DFT results

With hybrid DFT (HSE06), we obtain for K1 Rb1 Se1 (No. 216) a calculated bandgap of 2.81 eV.
Calculations on Hf2 S3 Se3 Ti1 (No. 156) with SCAN (remark: doubtful: it includes the strain energy of another functional's geometry) yield a formation energy per atom of -1.54 eV per atom.
Calculations on Ca2Ir2GaSi (P4mm) with DFT (r2SCAN) yield a ρ(300 K) of 34.5 uOhm cm.
Calculations on Al4 La1 Ti2 (No. 139) with DFT (PBEsol) yield a c<sub>33</sub> of 103.6 GPa, a c<sub>44</sub> of 54.07 GPa, a Poisson's ratio (Voigt–Reuss–Hill average) of 0.268, a longitudinal sound speed in the polycrystalline material of 5.915 km s⁻¹, a shear sound speed (polycrystalline) of 3.328 km s⁻¹ and a θ<sub>D</sub> from elastic constants of 415.9 K.
Calculations on Mo2 Ru1 Ti1 (No. 71) with SOGGA yield a mean atomic volume of 14.7 Å^3/atom.
Calculations on Mg3Pd6Ag2Au (C2/m) (+1.6% biaxial strain in the (001) plane) with SevenNet-l3i5 (machine-learned potential) (remark: without LO-TO splitting) yield a highest optical phonon frequency at Γ of 238 cm-1.
Calculations on GeO2 (I41/amd) with hybrid DFT (HSE06) yield a calculated smallest valence-to-conduction band gap at the same k-point of 5.157 eV. Experiment gives GeO2 (rutile, P42/mnm) a band gap of 4.68 eV.
With DFT (PBEsol), we obtain for Al6 Lu1 Ti1 (No. 187) a bulk elastic modulus of 95 GPa.
With DFT (r2SCAN), we obtain for H1 O1 Se1 Y1 (No. 11) a low-frequency dielectric constant of 12.5.
With vdW-DF-cx, we obtain for ordered Cd<sub>0.25</sub>Hg<sub>0.25</sub>Zn<sub>0.5</sub>S (No. 111) (+5.4% shear strain between [110] and [001]) (remark: doubtful: the differences between the cells may be largely numerical noise or rounding; without LO-TO splitting) a highest optical phonon frequency at Γ of 304 cm-1.
Calculations on Pt1 S3 Se1 Sn1 (No. 8) (+3% uniaxial strain along [001]) with rVV10 yield a mean atomic volume of 22.8 Å^3/atom.
Calculations on As2 Cs2 K2 Zn1 (No. 166) with DFT (LDA) yield a mean atomic volume of 37.1 Å^3/atom.